CoCuAuNi2 in P4mm, no. 99, under biaxial strain of -0.8% in the (001) plane / GGA-PBEsol / N(E) within ~0.2 eV of EF: 0.995 states/eV per atom / spin polarisation near the Fermi level: -55.42 % / highest spin moment of any atom: 1.783 μ_B / E_strained − E_unstrained: 0.741 meV per atom / mean in-plane stress (negative in compression): -1.154 GPa
Sr3Mg2Ag2Bi4 in P-3m1, no. 164, under biaxial strain of -1.2% in the (0001) plane / GGA-PBEsol / E_strained − E_unstrained: 3.055 meV per atom / mean in-plane stress (negative in compression): -1.351 GPa
YCu3Al2 in Cmmm, no. 65 / BLYP / computed band-gap energy: 0.00 eV
SeOH2 in Pca2_1, no. 29 / r²SCAN+D3(BJ) / volume: 12.2 Å^3/atom
CuAl8 in I4/mmm, +2% biaxial strain in the (001) plane / MACE-MPA-0 (machine-learned potential) / volume: 16.2 Å^3/atom
ScTlSe2O8 in P-3m1, no. 164 / MACE-MPA-0 (machine-learned potential) / volume: 18.8 Å^3/atom
B7NP6 in I-4m2, no. 119, under biaxial strain of -1.5% in the (001) plane / r²SCAN-L / computed smallest direct gap: 0.737 eV
In2BiS in P4/mmm, no. 123 / PET-OMat-S (machine-learned potential) / volume: 27.7 Å^3/atom